In4PtMg [I4/mcm, #140] | r²SCAN+rVV10 | elongation of the crystal's equilibrium form 1.04 | equilibrium morphology flatness 1 | percentage area of the main crystallographic form in the equilibrium habit 18 % | surface energy weighted by Wulff facet area fractions 0.88 J m⁻² | nanoparticle formation energy (size 5 nm) -0.217 eV atom⁻¹ | sphericity of the Wulff shape 0.98
CeCsS2 [R-3m, #166], (10-17) face | r2SCAN | surface energy 0.39 J m⁻²
X2-scandium monosilicate | PBE0 | average volume per atom 11.7 Å^3/atom
TiHf3Ba4O12 [Im-3m, #229], (210) face | r²SCAN+rVV10 | surface energy 1.62 J m⁻²